{"formula": "monoclinic GeNbSi2C3Sn", "sg": "Cm, #8", "xc": "PET-MAD-S 1.6 (machine-learned potential)", "frequency of the lowest Γ-point optical mode (negative values denote imaginary frequencies) [cm⁻¹]": 125.2}
{"formula": "monoclinic Y4MgSe7", "sg": "Cm, #8", "case": "+3% uniaxial strain parallel to [010]", "xc": "hybrid DFT (HSE06)", "calculated E_gap [eV]": 1.47}
{"formula": "triclinic PbCdMgSiPAs3", "sg": "P1, #1", "xc": "DFT (r2SCAN)", "mean bond length at the Cd site for 4-fold coordination [Å]": 2.624}
{"formula": "monoclinic Sc3AsS2Se4", "sg": "Cm, #8", "case": "+1.5% uniaxial strain parallel to [010]", "xc": "r²SCAN+D3(BJ)", "d_max from As to its first coordination shell [Å]": 2.532, "avg. transverse strain εT [%]": -0.345}
{"formula": "monoclinic ZrLi2KCsS4", "sg": "P2, #3", "xc": "DFT (r2SCAN)", "remark": "without LO-TO splitting", "ω_max(Γ) [cm⁻¹]": 450}
{"formula": "Pb2Si", "sg": "Imma", "xc": "LAK", "remark": "doubtful: it includes the strain energy of another functional's geometry", "enthalpy of formation [eV atom⁻¹]": 0.30}
{"formula": "rhombohedral Al2ScCNO", "sg": "R-3m, #166", "case": "+3% uniaxial strain parallel to [11-20]", "xc": "hybrid DFT (HSE06)", "calculated E_gap [eV]": 0.95}
{"formula": "cubic AlNiRuHf", "sg": "F-43m, #216", "xc": "WC", "density of electronic states g(E) within roughly 0.2 eV on either side of the Fermi level [states/eV per atom]": 0.637, "average band velocity magnitude at EF [10⁵ m/s]": 4.094}
{"formula": "barium monoferrite (Fe2BaS4)", "xc": "hybrid DFT (HSE06)", "remark": "without LO-TO splitting", "ω_max(Γ) [cm⁻¹]": 398}
{"formula": "Mg2SnPbS2Se2", "sg": "Cm", "case": "+1% uniaxial strain along [001]", "xc": "PBE0-1/3", "calculated E_gap [eV]": 2.52}
{"formula": "trigonal ZnAt2", "sg": "P-3m1, #164", "xc": "PET-MAD-S 1.6+D3(BJ) (machine-learned potential)", "enthalpy of formation [eV atom⁻¹]": -0.62}
{"formula": "rhombohedral ZnHg2MgSe4", "sg": "R3m, #160", "xc": "DFT (LDA)", "volume [Å3/atom]": 25.9}
{"formula": "monoclinic Al2Se5", "sg": "C2/m, #12", "case": "-3% uniaxial strain parallel to [010]", "xc": "r²SCAN+rVV10", "volume [Å3/atom]": 24.6}
{"formula": "orthorhombic CuLaBaS2Se", "sg": "Cmcm, #63", "xc": "DFT-PBEsol", "frequency of the lowest Γ-point optical mode (negative values denote imaginary frequencies) [cm⁻¹]": 42.06, "relative permittivity εr (electronic contribution, averaged over directions)": 6.856, "orientationally averaged refractive index in the long-wavelength limit": 2.618}
{"formula": "cubic calcium pyrotantalate", "sg": "Fd-3m, #227", "xc": "MS0", "calculated E_gap [eV]": 2.54}
{"formula": "Cd3ZnSeTe3", "sg": "R3m", "xc": "r²SCAN-L", "remark": "doubtful: it includes the strain energy of another functional's geometry", "enthalpy of formation [eV atom⁻¹]": -0.57}
{"formula": "orthorhombic Pb2Zr2CGe3", "sg": "Pmm2, #25", "xc": "optB86b-vdW", "remark": "doubtful: it relaxed to a cell whose proportions differ from the given one's by over 8%", "volume [Å3/atom]": 26.3}
{"formula": "monoclinic CSi5", "sg": "P2/m, #10", "xc": "DFT-PBEsol", "bulk elastic modulus [GPa]": 105}
{"formula": "GePbSi3C4Sn", "sg": "P1", "xc": "DFT-PBEsol", "volume [Å3/atom]": 14.5}
{"formula": "rhombohedral Hg4S2SeTe", "sg": "R3m, #160", "xc": "PET-MAD-S 1.6 (machine-learned potential)", "enthalpy of formation [eV atom⁻¹]": -0.20}
{"formula": "monoclinic Al4NP2As", "sg": "Cm, #8", "xc": "DFT-PBEsol", "transverse sound velocity vt of the polycrystalline aggregate [km/s]": 4.081, "ΘD (elastic) [K]": 517.5}
{"formula": "Zn4S2SeTe", "sg": "P3m1", "xc": "revTPSS", "hole effective mass (harmonic mean over directions) [m₀]": 0.289}
{"formula": "orthorhombic RbO2Cl", "sg": "Cmcm, #63", "xc": "CHGNet 0.3.0 (machine-learned potential)", "volume [Å3/atom]": 21.8}
{"formula": "BaSrCa2Ge2", "sg": "Pmn21", "xc": "hybrid DFT (HSE06)", "remark": "without LO-TO splitting", "ω_max(Γ) [cm⁻¹]": 191}
{"formula": "tetragonal PtMn3As", "sg": "P-4m2, #115", "xc": "DFT (LDA)", "volume [Å3/atom]": 16.2}
{"formula": "Ti3Ir2Ga3", "sg": "P-62m", "xc": "DFT (r2SCAN)", "enthalpy of formation [eV atom⁻¹]": -0.72}
{"formula": "AlB4N4P", "sg": "R3m", "case": "+2.4% shear strain between [11-20] and [1-100]", "xc": "rVV10", "density of electronic states g(E) within roughly 0.2 eV on either side of the Fermi level [states/eV per atom]": 0.024}
{"formula": "rhombohedral Hg2Pb2SeTe3", "sg": "R-3m, #166", "xc": "MACE-MPA-0 (machine-learned potential)", "frequency of the lowest Γ-point optical mode (negative values denote imaginary frequencies) [cm⁻¹]": -62.06}
{"formula": "tetragonal Al2ZnNi3", "sg": "P4/mmm, #123", "xc": "DFT-PBEsol", "frequency of the lowest Γ-point optical mode (negative values denote imaginary frequencies) [cm⁻¹]": 141.1, "ρab (phonon-limited, 300 K) [μΩ·cm]": 6.964, "phonon-limited resistivity along the c axis at 300 K [μΩ·cm]": 7.419, "e-ph coupling constant": 0.268, "electronic mean free path ℓ at 300 K [nm]": 13.94}
{"formula": "tetragonal Al2AgCuO4", "sg": "I-4, #82", "xc": "DFT-PBEsol", "enthalpy of formation [eV atom⁻¹]": -1.86}
{"formula": "chalcopyrite AgGaSe2", "sg": "I-42d", "case": "+2.4% uniaxial strain along [110]", "xc": "hybrid DFT (HSE06)", "avg. transverse strain εT [%]": -0.843}
{"formula": "orthorhombic Ga2In4P3Sb3", "sg": "Pmm2, #25", "xc": "PET-MAD-S 1.6 (machine-learned potential)", "ΘD (elastic) [K]": 252.9}